Calculated properties

orthorhombic Ca₂MgReN₄ (space group Pmn2₁) was studied in r2SCAN, where its formation energy equals -0.89 eV per atom. Within r²SCAN+rVV10, monoclinic Cs₃NaIn₂Br₆ (space group C2/m) is found to have an electron density of states mass of 0.65 m_e, an effective density of conduction states at 300 K of 1.3e+19 per cm³, a distance to the next conduction band of 1.07 eV, a hole mass of 2.7 m_e, a hole density of states mass of 4.1 m_e and an effective density of valence states at 300 K of 2.1e+20 per cm³. Within r2SCAN, Hf8C3N4 (space group C2/m) is found to have an elastic constant (C44) of 168 GPa, an elastic constant (C55) of 166 GPa, an elastic constant (C66) of 161 GPa, an elastic constant (C15) of 1.7 GPa, an elastic constant (C25) of -0.2 GPa and an elastic constant (C35) of 1.4 GPa. monoclinic Sb₃PoBr₇ (space group Cm) was studied in r²SCAN+rVV10, where its mean Bader charge (Sb) equals 1.16 e, its mean Bader charge (Po) equals -0.05 e and its mean Bader charge (Br) equals -0.49 e. tetragonal AgIn₄AlTe₈ (space group P4̄2m) was studied in r²SCAN+rVV10 shifted to the HSE06 gap, where its refractive index at 589 nm (across c) equals 3.20 and its refractive index at 589 nm (along c) equals 3.58. Within r2SCAN, monoclinic Na₂BeB₂O₅ (space group C2/c) is found to have an elastic constant (C44) of 21.5 GPa, an elastic constant (C55) of 36.7 GPa, an elastic constant (C66) of 61.8 GPa, an elastic constant (C15) of -40.9 GPa, an elastic constant (C25) of -3.7 GPa and an elastic constant (C35) of -21.2 GPa. Within r2SCAN, La4Zn3Sn (space group R-3m) is found to have a permittivity at 633 nm (ε1) of -2.9 and a permittivity at 633 nm (ε2) of 21. Within r2SCAN, Zr4InC2Se (space group P-6m2) is found to have a nearest neighbours (Zr–C) of 2.32 Å, a nearest neighbours (Zr–Se) of 2.78 Å and a nearest neighbours (Zr–In) of 3.18 Å. Within r2SCAN, Ni5Pt2Sb (space group Fmmm) is found to have a states at the Fermi level per eV per atom of its element (Ni 3d) of 1.38, a states at the Fermi level per eV per atom of its element (Pt 5d) of 0.79, a states at the Fermi level per eV per atom of its element (Sb 5s) of 0.072 and a states at the Fermi level per eV per atom of its element (Sb 5p) of 0.23. Within HSE06, TlMnInCl4 (space group P21/m) is found to have a sizes of the largest moments within atomic spheres (Mn) of 4.29 μB. monoclinic Rb₂(O₂)F₂ (space group P2₁/c) was studied in r2SCAN, where its volume equals 22.2 Å³ per atom. orthorhombic TiB (space group Pnma) was studied in r2SCAN, where its interband ε2 (0.5 eV) equals 29, its interband ε2 (0.75 eV) equals 16, its interband ε2 (1 eV) equals 11, its interband ε2 (1.25 eV) equals 12, its interband ε2 (1.5 eV) equals 15 and its interband ε2 (2 eV) equals 18. Within r²SCAN+rVV10, Y8Si3Te4Se (space group R-3m) is found to have a calculated band gap of 0.00 eV. Within r2SCAN, tetragonal SrAuAl (space group P4/nmm) is found to have an interband ε2 (3 eV) of 6.9 and an interband ε2 (5 eV) of 4.9. ZrFeNiAl (space group F-43m) was studied in r2SCAN, where its largest spin moment within a sphere equals 1.74 μB. tetragonal CuZnF₄ (space group I4̄) was studied in r2SCAN, where its electron mass (in the ab plane) equals 42 m_e. rhombohedral HfTi₂Zn₉ (space group R3̄m) was studied in r2SCAN, where its field gradient Vzz (Hf) equals 0.73 ×10²¹ V/m², its field gradient's asymmetry (Hf) equals 0.00, its quadrupole coupling size (Hf) equals 59.8 MHz, its highest NQR line (Hf) equals 12.8 MHz, its field gradient Vzz (Ti) equals 0.13 ×10²¹ V/m² and its field gradient's asymmetry (Ti) equals 0.00. Within r2SCAN, tetragonal LiGdOS (space group P4/nmm) is found to have a mean Bader charge (Li) of 0.87 e, a mean Bader charge (Gd) of 2.09 e, a mean Bader charge (O) of -1.35 e and a mean Bader charge (S) of -1.61 e. LaCr2P2 (space group I4/mmm) was studied in r2SCAN, where its states at the Fermi level equals 0.49 per eV per atom. Within r2SCAN, tetragonal CaLaAg₂ (space group P4/mmm) is found to have a unscreened plasma energy of free electrons of 4.53 eV, a least unscreened plasma energy over polarisations of 3.94 eV, a lowest plasmon of 10.30 eV, a plasmonic quality −ε1/ε2 at 633 nm of 0.64, a sunlight absorbed by an opaque piece of 38 % and a daylight through a 10 nm film of 45 %. hexagonal Hf₄ZnGaN₂ (space group P6̄m2) was studied in r2SCAN (remark: metallic, and in good metals electrons carry most of the heat), where its electronic thermal conductivity by Wiedemann Franz at 300 K (PBEsol) equals 18 W/(m K), its bulk over shear modulus equals 1.55, its longitudinal sound speed equals 5.07 km/s, its transverse sound speed equals 2.98 km/s, its mean sound speed equals 3.31 km/s, its Debye temperature equals 395 K and its minimum lattice thermal conductivity equals 0.99 W/(m K). orthorhombic YTa₃O₉ (space group Pnma) was studied in r2SCAN, where its electrons per atom (filled shells, Y 4d) equals 1.1, its band centre from the valence band top (filled shells, Y 4d) equals -3.21 eV, its electrons per atom (filled shells, Ta 5d) equals 2.3, its band centre from the valence band top (filled shells, Ta 5d) equals -4.26 eV, its electrons per atom (filled shells, O 2p) equals 4.9 and its band centre from the valence band top (filled shells, O 2p) equals -2.79 eV. Within r2SCAN, tetragonal MoCoRu₂ (space group P4/mmm) (remark: metallic, and in good metals electrons carry most of the heat) is found to have an electronic thermal conductivity by Wiedemann Franz at 300 K of 55 W/(m K), a bulk over shear modulus of 1.85, a longitudinal sound speed of 6.36 km/s, a transverse sound speed of 3.56 km/s, a mean sound speed of 3.96 km/s, a Debye temperature of 499 K and a minimum lattice thermal conductivity of 1.3 W/(m K). tetragonal Fe₆GeSi (space group P4/mmm) was studied in r2SCAN, where its absorption of a small sphere in water (400 to 700 nm) equals 16 μm²/μm³ and its absorption of a small sphere in water (700 to 1350 nm) equals 7.0 μm²/μm³.